Computed values

compound & symmetry & system & theory & remark & E$_{vac}$ − E$_F$ [eV] \\
\hline
Ag-Cu compound Ag$_4$Cu & - & (0001)-oriented film, roughly 11 Å in thickness, corresponding to a {111} face of the cubic parent & DFT (r2SCAN) & - & 4.53 \\
chromium arsenide Cr$_2$As & P4/nmm, No. 129 & (100) face, slab thickness = 8.7 Å & DFT-LDA & doubtful & 4.61 \\